Relaxed structures from a DFT study of interstitial N at the coincidence interface of Al-terminated θ-CuAl2(001) with Ta-terminated WC-type TaN(0001)

They can include metastable forms and reference structures, such as a clean host or a free molecule. Learned potentials proposed many of the starting structures, and made any amorphous part.

A periodic cell (Al62Cu31N46Ta60), relaxed in r2SCAN with the first 48 atoms held:
199
Lattice="6.0007 6.0007 0 -12.0015 6.0007 0 -0.9272 -0.064 23.9931" pbc="T T T"
Cu -1.676 2.666 0.045
Cu 0.016 4.354 0.049
Al -8.408 5.082 0.227
Al -3.831 6.52 0.214
Al -1 6.489 0.239
Al 1.745 6.916 0.224
Al -7.107 9.763 0.186
Al -3.812 3.678 0.258
Al -6.543 7.135 0.324
Al -4.467 9.224 0.326
Al 0.644 2.031 0.43
Al 2.367 4.183 0.426
Al 4.484 6.301 0.42
Al -0.233 8.9 1.346
N -9.531 5.256 20.32
N -7.523 7.259 20.347
N -5.535 9.249 20.348
N -1.137 2.862 20.418
N -3.934 3.651 20.368
N -6.737 4.447 20.389
N 0.883 4.844 20.41
N -1.928 5.659 20.368
N -12.331 6.046 20.366
N -4.745 6.469 20.356
N 2.879 6.842 20.411
N 0.071 7.654 20.395
N -10.321 8.055 20.365
N -2.721 8.462 20.39
N -8.333 10.058 20.376
Ta -4.314 2.047 21.843
Ta -5.137 4.861 21.806
Ta -7.973 5.676 21.791
Ta -0.339 6.023 21.839
Ta -10.721 6.429 21.774
Ta -3.154 6.846 21.805
Ta -8.712 8.436 21.81
Ta -3.969 9.682 21.793
Ta -6.727 10.421 21.815
Ta -1.525 1.22 21.89
Ta 0.488 3.234 21.888
Ta -2.366 4.076 21.852
Ta 2.478 5.23 21.939
Ta -5.948 7.657 21.87
Ta -1.124 8.832 21.93
Cu -6.841 4.748 23.86
Cu -3.059 8.53 23.858
Cu -11.805 5.641 23.961
Cu -9.945 7.494 23.956
Cu -8.227 8.437 1.938
Cu -5.796 10.877 1.92
Cu -2.849 2.011 1.958
Cu 0.589 5.519 1.992
Cu -5.336 5.329 2.052
Cu -2.603 8.065 2.093
Al -1.348 3.979 2.468
Al -9.703 6.342 2.53
Al -0.575 1.202 3.002
Al 1.448 3.228 3.018
Al -7.747 4.394 3.248
Al -4.59 3.196 3.332
Al -3.301 6.039 3.339
Al -6.47 7.253 3.267
Al -4.53 9.183 3.263
Al -7.73 10.363 3.261
Al 2.436 6.185 3.371
Al -0.535 7.271 3.417
Cu -5.53 11.245 4.235
Cu -2.526 2.274 4.311
Cu -8.604 8.12 4.258
Cu -5.583 5.247 4.418
Cu 0.347 5.159 4.369
Cu -2.564 8.23 4.502
Al -10.614 7.211 5.378
Al -6.617 9.211 5.382
Al -0.469 3.112 5.52
Al 2.403 4.21 5.529
Al -3.485 4.288 5.472
Al 4.371 6.199 5.452
Al -6.528 3.207 5.57
Al -7.675 6.101 5.607
Al 1.316 7.206 5.626
Al -4.639 7.342 5.575
Al -1.642 6.184 5.735
Al -3.593 10.226 5.718
Cu -5.645 11.33 6.646
Cu -2.64 2.234 6.678
Cu -8.68 8.184 6.673
Cu -5.425 5.23 6.785
Cu 0.396 5.151 6.852
Cu -2.494 8.277 6.979
Cu -5.312 8.982 7.407
Al -7.75 10.237 7.798
Al -5.141 2.744 7.95
Cu -0.925 3.462 8.032
Al -7.451 4.358 7.978
Al -9.636 6.241 8
Al -0.982 0.885 8.129
Al -3.064 4.659 8.082
Al 2.227 6.178 8.149
Al -6.729 7.058 8.082
Al 1.488 3.44 8.322
Al -1.019 6.625 8.375
Al -4.009 7.17 8.493
Cu -3.561 9.709 8.917
Cu -2.883 2.319 8.984
Cu -5.645 10.985 8.993
Cu -5.306 5.043 9.143
Cu -8.571 8.249 9.088
N 0.483 3.326 10.042
Al -1.234 2.863 10.76
Al -3.939 3.63 10.806
Al -6.883 4.415 10.837
Al 0.888 5 10.835
Al -9.596 5.296 10.822
Al -1.957 5.719 10.849
Al 0.028 7.659 10.787
Al -10.303 8.007 10.8
Al -5.476 9.261 10.811
Al -8.259 10.034 10.81
Al -0.38 0.096 10.939
Al -4.744 6.513 10.944
Al 2.84 6.871 10.852
Al -7.449 7.171 10.857
Al -2.737 8.415 10.867
Ta -1.515 1.267 13.124
Ta -4.33 2.053 13.107
Ta -2.307 4.063 13.092
Ta -5.12 4.843 13.138
Ta 2.497 5.249 13.107
Ta -7.927 5.653 13.1
Ta -0.315 6.046 13.13
Ta -10.722 6.461 13.112
Ta -3.117 6.848 13.146
Ta -5.926 7.661 13.117
Ta -8.724 8.463 13.136
Ta -1.119 8.841 13.118
Ta -3.917 9.653 13.145
Ta -6.71 10.443 13.141
Ta 0.488 3.264 13.163
N -1.125 2.868 14.595
N -3.925 3.658 14.583
N -6.733 4.456 14.584
N 0.883 4.857 14.595
N -9.53 5.264 14.587
N -1.921 5.66 14.595
N -12.331 6.065 14.591
N -4.733 6.461 14.594
N 2.871 6.863 14.589
N -7.529 7.26 14.584
N 0.07 7.658 14.595
N -10.337 8.074 14.595
N -2.724 8.459 14.597
N -5.53 9.263 14.598
N -8.332 10.065 14.594
Ta -1.527 1.258 16.035
Ta -4.324 2.054 16.031
Ta 0.475 3.258 16.043
Ta -2.325 4.055 16.031
Ta -5.125 4.852 16.027
Ta 2.476 5.259 16.037
Ta -7.926 5.654 16.02
Ta -0.322 6.055 16.038
Ta -10.728 6.459 16.024
Ta -3.123 6.853 16.034
Ta -5.925 7.654 16.026
Ta -8.726 8.457 16.027
Ta -1.123 8.853 16.033
Ta -3.924 9.655 16.026
Ta -6.727 10.46 16.03
N -1.131 2.857 17.496
N -3.928 3.653 17.485
N -6.729 4.452 17.48
N 0.874 4.858 17.499
N -9.529 5.257 17.467
N -1.926 5.655 17.488
N -12.335 6.062 17.479
N -4.73 6.456 17.479
N 2.872 6.857 17.496
N -7.529 7.257 17.472
N 0.074 7.656 17.492
N -10.332 8.062 17.481
N -2.724 8.456 17.483
N -5.53 9.257 17.474
N -8.334 10.062 17.483
Ta -4.327 2.049 18.948
Ta -2.327 4.051 18.943
Ta -5.128 4.85 18.93
Ta -7.925 5.65 18.916
Ta -0.323 6.053 18.949
Ta -10.73 6.455 18.915
Ta -3.125 6.853 18.932
Ta -5.927 7.653 18.925
Ta -8.727 8.455 18.926
Ta -3.924 9.651 18.918
Ta -6.729 10.454 18.927
Ta -1.528 1.254 18.957
Ta 0.472 3.254 18.958
Ta 2.474 5.253 18.96
Ta -1.125 8.851 18.953

A periodic cell (Al62Cu31N46Ta60), relaxed in r2SCAN with the first 48 atoms held:
199
Lattice="6.0007 6.0007 0 -12.0015 6.0007 0 -0.9272 -0.064 23.9931" pbc="T T T"
Cu -1.676 2.666 0.045
Cu 0.016 4.354 0.049
Al -8.408 5.082 0.227
Al -3.831 6.52 0.214
Al -1 6.489 0.239
Al 1.745 6.916 0.224
Al -7.107 9.763 0.186
Al -3.812 3.678 0.258
Al -6.543 7.135 0.324
Al -4.467 9.224 0.326
Al 0.644 2.031 0.43
Al 2.367 4.183 0.426
Al 4.484 6.301 0.42
Al -0.233 8.9 1.346
N -9.531 5.256 20.32
N -7.523 7.259 20.347
N -5.535 9.249 20.348
N -1.137 2.862 20.418
N -3.934 3.651 20.368
N -6.737 4.447 20.389
N 0.883 4.844 20.41
N -1.928 5.659 20.368
N -12.331 6.046 20.366
N -4.745 6.469 20.356
N 2.879 6.842 20.411
N 0.071 7.654 20.395
N -10.321 8.055 20.365
N -2.721 8.462 20.39
N -8.333 10.058 20.376
Ta -4.314 2.047 21.843
Ta -5.137 4.861 21.806
Ta -7.973 5.676 21.791
Ta -0.339 6.023 21.839
Ta -10.721 6.429 21.774
Ta -3.154 6.846 21.805
Ta -8.712 8.436 21.81
Ta -3.969 9.682 21.793
Ta -6.727 10.421 21.815
Ta -1.525 1.22 21.89
Ta 0.488 3.234 21.888
Ta -2.366 4.076 21.852
Ta 2.478 5.23 21.939
Ta -5.948 7.657 21.87
Ta -1.124 8.832 21.93
Cu -6.841 4.748 23.86
Cu -3.059 8.53 23.858
Cu -11.805 5.641 23.961
Cu -9.945 7.494 23.956
Cu -8.243 8.453 1.943
Cu -5.813 10.917 1.929
Cu -2.87 2.036 1.965
Cu 0.588 5.532 1.977
Cu -5.4 5.343 2.063
Cu -2.641 8.094 2.075
Al -1.398 4.029 2.458
Al -9.732 6.359 2.529
Al -0.616 1.227 3.009
Al 1.426 3.232 2.992
Al -7.757 4.417 3.245
Al 4.265 4.385 3.264
Al -3.328 6.057 3.304
Al -6.498 7.281 3.281
Al -4.56 9.235 3.26
Al -4.629 3.2 3.36
Al 2.424 6.199 3.378
Al -0.558 7.277 3.388
Cu -2.569 2.28 4.335
Cu 0.325 5.143 4.325
Cu -8.654 8.133 4.263
Cu -5.562 11.303 4.265
Cu -5.593 5.268 4.427
Cu -2.599 8.266 4.459
Al -6.642 9.24 5.391
Al 2.417 4.247 5.496
Al -3.475 4.34 5.456
Al 4.351 6.258 5.516
Al -10.675 7.281 5.471
Al -4.662 7.38 5.54
Al -6.587 3.231 5.567
Al -0.566 3.159 5.574
Al -7.691 6.122 5.609
Al 1.297 7.235 5.621
Al -1.637 6.24 5.655
Al -3.619 10.273 5.696
Cu -2.695 2.302 6.728
Cu 0.376 5.168 6.745
Cu -8.648 8.198 6.664
Cu -5.678 11.343 6.681
Cu -5.443 5.28 6.788
Cu -2.565 8.325 6.938
Cu -5.293 8.997 7.39
Al -7.812 10.331 7.762
Al -5.084 2.899 7.88
Al -0.573 1.3 8.042
Al 1.476 3.311 7.977
Al -7.495 4.424 7.965
Al -9.679 6.262 8.036
Al -3.064 4.631 8.081
Al -6.762 7.127 8.09
Al -1.162 6.588 8.251
Al 1.834 6.386 8.352
Al -4.006 7.181 8.498
Cu -0.753 3.973 8.654
Cu -3.595 9.738 8.94
Cu -2.648 2.328 9.023
N 0.303 7.492 8.954
Cu -5.764 10.967 9.008
Cu -5.308 5.086 9.144
Cu -8.643 8.323 9.102
Al -3.897 3.647 10.823
Al -6.886 4.426 10.838
Al 0.834 4.784 10.784
Al -9.599 5.312 10.844
Al -1.898 5.611 10.836
Al 0.084 7.639 10.814
Al -10.322 8.057 10.834
Al -5.456 9.25 10.816
Al -8.246 10.086 10.77
Al -0.342 0.17 10.932
Al -1.145 2.863 10.873
Al 2.885 6.867 10.884
Al -7.464 7.195 10.854
Al -2.718 8.381 10.863
Al -4.733 6.515 10.952
Ta -4.329 2.051 13.111
Ta 0.494 3.243 13.112
Ta -2.314 4.056 13.122
Ta -5.122 4.841 13.143
Ta 2.489 5.242 13.096
Ta -7.916 5.651 13.105
Ta -0.307 6.041 13.111
Ta -10.701 6.448 13.13
Ta -3.113 6.838 13.149
Ta -5.921 7.66 13.117
Ta -8.707 8.458 13.137
Ta -1.116 8.84 13.111
Ta -3.904 9.644 13.144
Ta -6.706 10.449 13.13
Ta -1.52 1.253 13.152
N -1.126 2.862 14.598
N -3.93 3.656 14.592
N -6.732 4.452 14.587
N 0.88 4.854 14.582
N -9.524 5.259 14.59
N -1.916 5.658 14.595
N -12.325 6.06 14.595
N -4.73 6.457 14.596
N 2.871 6.854 14.591
N -7.524 7.259 14.587
N 0.071 7.653 14.588
N -10.322 8.065 14.592
N -2.719 8.452 14.595
N -5.524 9.263 14.592
N -8.327 10.064 14.589
Ta -1.524 1.254 16.04
Ta -4.324 2.049 16.032
Ta 0.477 3.255 16.035
Ta -2.322 4.051 16.035
Ta -5.123 4.848 16.03
Ta 2.477 5.254 16.032
Ta -7.922 5.652 16.022
Ta -0.32 6.05 16.033
Ta -10.724 6.456 16.027
Ta -3.121 6.849 16.034
Ta -5.922 7.652 16.026
Ta -8.723 8.456 16.027
Ta -1.121 8.849 16.032
Ta -3.921 9.652 16.026
Ta -6.724 10.457 16.028
N -1.127 2.856 17.496
N -3.927 3.65 17.487
N -6.727 4.449 17.481
N 0.875 4.854 17.495
N -9.527 5.255 17.469
N -1.923 5.653 17.488
N -12.333 6.059 17.481
N -4.728 6.454 17.48
N 2.872 6.854 17.496
N -7.527 7.256 17.473
N 0.074 7.653 17.491
N -10.331 8.062 17.48
N -2.721 8.453 17.483
N -5.528 9.255 17.474
N -8.332 10.061 17.482
Ta -4.327 2.047 18.948
Ta -2.326 4.05 18.944
Ta -5.127 4.849 18.931
Ta -7.924 5.649 18.916
Ta -0.322 6.051 18.948
Ta -10.729 6.455 18.915
Ta -3.124 6.852 18.932
Ta -5.926 7.652 18.925
Ta -8.727 8.455 18.925
Ta -3.923 9.65 18.918
Ta -6.729 10.453 18.927
Ta -1.528 1.253 18.957
Ta 0.473 3.253 18.956
Ta 2.474 5.252 18.958
Ta -1.124 8.85 18.953

A slab (Al62Cu31N46Ta60), relaxed in r2SCAN with the first 48 atoms held:
199
Lattice="6.0007 6.0007 0 -12.0015 6.0007 0 0 0 35.52" pbc="T T F"
N 1.68 2.054 13.746
N -9.531 5.256 13.701
N -1.928 5.659 13.749
N 5.671 6.046 13.747
N -4.745 6.469 13.737
N -7.523 7.259 13.728
N -5.535 9.249 13.729
N -1.137 2.862 13.8
N -3.934 3.651 13.75
N 3.668 4.057 13.757
N -6.737 4.447 13.77
N 0.883 4.844 13.791
N 2.879 6.842 13.792
N 0.071 7.654 13.776
N -2.721 8.462 13.771
Ta -2.366 4.076 15.233
Ta -5.137 4.861 15.187
Ta -7.973 5.676 15.172
Ta -0.339 6.023 15.22
Ta -10.721 6.429 15.155
Ta -3.154 6.846 15.186
Ta 1.687 8.048 15.224
Ta -8.712 8.436 15.191
Ta -3.969 9.682 15.174
Ta -6.727 10.421 15.196
Ta -1.525 1.22 15.271
Ta 0.488 3.234 15.269
Ta 2.478 5.23 15.32
Ta -5.948 7.657 15.251
Ta -1.124 8.832 15.311
Cu -6.841 4.748 17.242
Cu -3.059 8.53 17.239
Cu -9.945 7.494 17.337
Cu -5.804 11.642 17.342
Cu -2.603 2.602 17.419
Cu -0.912 4.29 17.423
Al -4.739 3.614 17.632
Al -9.335 5.018 17.601
Al -1.927 6.425 17.613
Al -4.758 6.456 17.589
Al 0.818 6.852 17.598
Al -8.035 9.699 17.561
Al -7.471 7.071 17.698
Al -5.394 9.16 17.7
Al -0.283 1.967 17.804
Al 1.44 4.119 17.8
Al 3.557 6.237 17.795
Al -1.16 8.836 18.72
N -9.559 5.285 5.306
Ta -10.72 6.442 6.445
Ta -1.547 1.263 6.514
Ta 0.461 3.271 6.514
Ta -2.331 4.054 6.514
Ta -5.12 4.852 6.511
Ta 2.464 5.261 6.517
Ta -7.936 5.65 6.46
Ta -0.332 6.058 6.514
Ta -3.129 6.844 6.511
Ta -5.935 7.659 6.503
Ta 1.666 8.056 6.514
Ta -8.734 8.475 6.521
Ta -1.12 8.845 6.526
Ta -3.926 9.659 6.46
Ta -6.751 10.458 6.522
N 1.661 2.064 7.98
N -1.136 2.859 7.99
N -3.931 3.654 7.989
N 3.668 4.056 7.975
N -6.727 4.453 7.984
N 0.865 4.859 7.992
N -9.533 5.256 7.973
N -1.931 5.654 7.989
N 5.66 6.063 7.98
N -4.729 6.452 7.98
N 2.865 6.859 7.992
N -7.528 7.256 7.977
N 0.065 7.659 7.988
N -2.73 8.45 7.984
N -5.533 9.252 7.977
Ta -1.528 1.251 9.415
Ta 0.472 3.251 9.415
Ta -2.327 4.05 9.416
Ta -5.127 4.848 9.408
Ta 2.471 5.253 9.419
Ta -7.925 5.651 9.393
Ta -0.327 6.051 9.417
Ta -10.732 6.455 9.393
Ta -3.125 6.85 9.408
Ta -5.926 7.65 9.399
Ta 1.673 8.05 9.417
Ta -8.729 8.45 9.402
Ta -1.127 8.851 9.412
Ta -3.927 9.649 9.393
Ta -6.726 10.453 9.403
N -9.531 5.254 10.844
N 1.667 2.057 10.859
N -1.13 2.853 10.88
N -3.93 3.65 10.871
N 3.667 4.057 10.864
N -6.731 4.45 10.864
N 0.871 4.854 10.88
N -1.927 5.653 10.871
N 5.666 6.057 10.859
N -4.731 6.454 10.862
N 2.87 6.853 10.88
N -7.531 7.254 10.852
N 0.07 7.653 10.877
N -2.727 8.454 10.864
N -5.531 9.254 10.852
Ta -1.528 1.252 12.337
Ta 0.471 3.251 12.336
Ta -2.327 4.05 12.326
Ta -5.129 4.849 12.311
Ta 2.473 5.251 12.34
Ta -7.927 5.649 12.293
Ta -0.324 6.051 12.33
Ta -10.73 6.453 12.291
Ta -3.126 6.853 12.311
Ta -5.928 7.652 12.303
Ta 1.673 8.048 12.33
Ta -8.728 8.453 12.304
Ta -1.126 8.851 12.333
Ta -3.925 9.65 12.294
Ta -6.73 10.452 12.305
Cu -3.775 1.975 19.35
Cu -9.138 8.395 19.315
Cu -6.73 10.84 19.3
Cu -0.326 5.45 19.369
Cu -6.33 5.25 19.454
Cu -3.55 7.996 19.46
Al -2.288 3.949 19.863
Al -10.62 6.296 19.884
Al -1.507 1.151 20.372
Al 0.529 3.178 20.394
Al -5.465 9.15 20.634
Al -2.68 10.323 20.625
Al -5.532 3.126 20.73
Al 3.385 4.3 20.679
Al -4.254 5.952 20.675
Al 1.531 6.127 20.741
Al -7.388 7.195 20.661
Al -1.468 7.208 20.773
Cu -9.51 8.086 21.63
Cu -6.42 11.228 21.623
Cu -3.461 2.194 21.726
Cu -0.547 5.127 21.749
Cu -6.51 5.162 21.831
Cu -3.513 8.156 21.858
Al 0.435 1.266 22.756
Al -7.438 9.154 22.831
Al -1.462 3.15 22.94
Al -4.393 4.234 22.854
Al 1.533 4.177 22.882
Al 3.473 6.149 22.883
Al -8.573 6.061 22.959
Al -2.544 6.116 23.014
Al -5.555 7.219 23.008
Al 0.43 7.177 23.022
Al -1.51 9.099 22.997
Al -4.495 10.152 23.065
Cu -9.464 8.165 24.044
Cu -6.522 11.25 24.039
Cu -3.54 2.231 24.117
Cu -6.392 5.058 24.218
Cu -0.476 5.158 24.246
Cu -3.566 8.158 24.358
Cu -5.968 8.979 24.913
Al -10.501 6.214 25.078
Al -1.462 1.193 25.234
Al 0.566 3.066 25.162
Al 3.609 4.108 25.269
Al 1.651 5.987 25.32
Al -7.561 7.044 25.3
Al -2.543 10.268 25.31
Al -4.236 4.449 25.517
Al -0.139 8.52 25.479
Cu -1.934 3.653 25.572
Al -2.161 6.533 25.611
Al -4.938 7.018 26.201
Cu -3.667 2.076 26.479
Cu -6.421 5.041 26.606
Cu -6.272 11.205 26.555
Cu -9.389 7.946 26.697
Cu -4.366 9.364 26.814
Al -0.419 4.9 27.027
Al -6.917 8.996 27.36
Al 0.209 1.709 27.479
Al 2.03 4.107 27.507
Al 3.814 6.145 27.649
Al -10.091 5.645 27.673
Al -2.982 5.278 27.912
Al -1.17 7.35 28.022
Al -2.094 9.871 27.999
Al -5.138 3.326 28.087
Al -7.721 6.638 28.127
Al 1.299 6.618 28.127
Al -2.048 2.866 28.166
Al -3.748 7.772 28.598
Al -5.458 5.763 28.988

A slab (Al62Cu31N46Ta60), relaxed in r2SCAN with the first 48 atoms held:
199
Lattice="6.0007 6.0007 0 -12.0015 6.0007 0 0 0 35.52" pbc="T T F"
N 1.68 2.054 13.746
N -9.531 5.256 13.701
N -1.928 5.659 13.749
N 5.671 6.046 13.747
N -4.745 6.469 13.737
N -7.523 7.259 13.728
N -5.535 9.249 13.729
N -1.137 2.862 13.8
N -3.934 3.651 13.75
N 3.668 4.057 13.757
N -6.737 4.447 13.77
N 0.883 4.844 13.791
N 2.879 6.842 13.792
N 0.071 7.654 13.776
N -2.721 8.462 13.771
Ta -2.366 4.076 15.233
Ta -5.137 4.861 15.187
Ta -7.973 5.676 15.172
Ta -0.339 6.023 15.22
Ta -10.721 6.429 15.155
Ta -3.154 6.846 15.186
Ta 1.687 8.048 15.224
Ta -8.712 8.436 15.191
Ta -3.969 9.682 15.174
Ta -6.727 10.421 15.196
Ta -1.525 1.22 15.271
Ta 0.488 3.234 15.269
Ta 2.478 5.23 15.32
Ta -5.948 7.657 15.251
Ta -1.124 8.832 15.311
Cu -6.841 4.748 17.242
Cu -3.059 8.53 17.239
Cu -9.945 7.494 17.337
Cu -5.804 11.642 17.342
Cu -2.603 2.602 17.419
Cu -0.912 4.29 17.423
Al -4.739 3.614 17.632
Al -9.335 5.018 17.601
Al -1.927 6.425 17.613
Al -4.758 6.456 17.589
Al 0.818 6.852 17.598
Al -8.035 9.699 17.561
Al -7.471 7.071 17.698
Al -5.394 9.16 17.7
Al -0.283 1.967 17.804
Al 1.44 4.119 17.8
Al 3.557 6.237 17.795
Al -1.16 8.836 18.72
Ta -9.23 8.746 4.972
N -7.492 8.294 5.554
Ta -1.529 1.197 6.514
Ta 0.485 3.205 6.544
Ta -2.338 4.037 6.508
Ta -5.159 4.893 6.514
Ta 2.477 5.166 6.519
Ta -7.967 5.885 6.512
Ta -0.325 6.051 6.508
Ta -10.759 6.569 6.512
Ta -3.089 6.868 6.515
Ta -5.855 7.678 6.529
Ta 1.666 8.05 6.507
Ta -1.135 8.915 6.507
Ta -3.923 9.72 6.515
Ta -6.888 10.335 6.497
N -1.166 2.852 7.988
N -3.934 3.655 7.975
N 3.663 4.112 8.049
N -6.724 4.468 7.979
N 0.854 4.858 8.009
N -9.523 5.292 7.976
N -1.926 5.659 7.981
N 5.641 6.041 7.957
N -4.701 6.449 7.995
N 2.854 6.865 7.979
N 0.064 7.661 7.974
N -2.722 8.479 7.976
N -5.521 9.264 7.987
N 1.576 2.051 8.056
N -7.466 7.209 8.066
Ta -8.733 8.446 9.325
Ta -1.546 1.252 9.416
Ta 0.459 3.245 9.422
Ta -2.329 4.048 9.412
Ta -5.117 4.848 9.409
Ta 2.47 5.252 9.42
Ta -7.915 5.65 9.406
Ta -0.325 6.051 9.416
Ta -10.748 6.454 9.398
Ta -3.114 6.854 9.411
Ta -5.912 7.646 9.417
Ta 1.671 8.05 9.411
Ta -1.12 8.855 9.408
Ta -3.921 9.661 9.401
Ta -6.738 10.457 9.401
N 1.668 2.057 10.854
N -1.139 2.853 10.883
N -3.93 3.651 10.87
N 3.664 4.051 10.857
N -6.724 4.449 10.867
N 0.866 4.854 10.891
N -9.53 5.255 10.857
N -1.927 5.654 10.872
N 5.658 6.056 10.865
N -4.722 6.454 10.868
N 2.865 6.854 10.883
N -7.528 7.256 10.853
N 0.07 7.654 10.876
N -2.722 8.457 10.865
N -5.528 9.258 10.863
Ta -1.531 1.251 12.336
Ta 0.47 3.25 12.335
Ta -2.327 4.05 12.325
Ta -5.127 4.849 12.312
Ta 2.471 5.249 12.337
Ta -7.926 5.65 12.295
Ta -0.324 6.051 12.329
Ta -10.732 6.454 12.29
Ta -3.124 6.854 12.313
Ta -5.927 7.653 12.305
Ta 1.672 8.048 12.329
Ta -8.73 8.453 12.287
Ta -1.124 8.851 12.334
Ta -3.925 9.652 12.297
Ta -6.732 10.451 12.303
Cu -3.775 1.975 19.35
Cu -9.138 8.394 19.315
Cu -6.729 10.839 19.3
Cu -0.327 5.45 19.369
Cu -6.33 5.249 19.454
Cu -3.549 7.996 19.46
Al -2.288 3.949 19.863
Al -10.62 6.296 19.884
Al -1.506 1.151 20.372
Al 0.53 3.177 20.394
Al -5.465 9.15 20.634
Al -2.68 10.323 20.625
Al -5.532 3.126 20.73
Al 3.385 4.3 20.679
Al -4.254 5.952 20.676
Al 1.531 6.126 20.741
Al -7.388 7.195 20.662
Al -1.468 7.208 20.773
Cu -9.51 8.086 21.63
Cu -6.419 11.228 21.624
Cu -3.46 2.194 21.726
Cu -0.547 5.127 21.749
Cu -6.51 5.162 21.832
Cu -3.513 8.156 21.858
Al 0.436 1.266 22.756
Al -7.439 9.154 22.831
Al -1.462 3.15 22.941
Al -4.393 4.234 22.854
Al 1.533 4.176 22.882
Al 3.473 6.149 22.883
Al -8.573 6.061 22.96
Al -2.544 6.115 23.014
Al -5.555 7.219 23.009
Al 0.431 7.176 23.022
Al -1.509 9.099 22.998
Al -4.495 10.152 23.065
Cu -9.464 8.165 24.044
Cu -6.522 11.25 24.039
Cu -3.539 2.23 24.117
Cu -6.391 5.058 24.218
Cu -0.476 5.157 24.246
Cu -3.566 8.158 24.358
Cu -5.968 8.978 24.913
Al -10.501 6.214 25.079
Al -1.462 1.193 25.235
Al 0.566 3.066 25.162
Al 3.609 4.107 25.27
Al 1.651 5.986 25.321
Al -7.561 7.044 25.301
Al -2.542 10.268 25.31
Al -4.235 4.449 25.517
Al -0.138 8.519 25.479
Cu -1.933 3.652 25.573
Al -2.16 6.532 25.61
Al -4.937 7.018 26.201
Cu -3.667 2.075 26.478
Cu -6.421 5.041 26.607
Cu -6.272 11.205 26.555
Cu -9.39 7.946 26.697
Cu -4.366 9.365 26.814
Al -0.419 4.898 27.029
Al -6.916 8.996 27.361
Al 0.208 1.71 27.48
Al 2.031 4.107 27.508
Al -10.092 5.645 27.674
Al 3.814 6.145 27.65
Al -2.982 5.278 27.913
Al -1.17 7.35 28.021
Al -2.095 9.871 28
Al -5.137 3.326 28.087
Al -7.722 6.638 28.127
Al 1.299 6.619 28.127
Al -2.05 2.866 28.167
Al -3.747 7.773 28.598
Al -5.458 5.764 28.987
